First-principles data

compound & space group & case & theory & remark & result \\
\hline
alpha-diplatinum silicide & - & point defect Zn$_{\mathrm{Si}}$, 1 out of 8 & GGA-PBE & doubtful: the cell's symmetry or starting geometry may have kept it from a lower structure & density of states within about 0.4 eV of the Fermi level 0.290 states/eV per atom \\
ordered Fe$_2$As$_{0.5}$P$_{0.5}$ & P4mm & point defect Zn$_{\mathrm{As}}$, dopant: Zn, 12.5% & r²SCAN & not the ground state & density of states within about 0.4 eV of the Fermi level 0.859 states/eV per atom; spin polarisation near the Fermi level -34.11 %; net spin moment of the cell 72.31 μB; largest spin moment on one atom 2.748 μB \\